Computed values

Crystal, Space group, System, Theory, Work of adhesion to SrTiO3(001) by r2SCAN+rVV10 [J/m²]
CoNi3Si8, P4/mmm, partner: SrTiO3(001), r2SCAN+rVV10, 2.12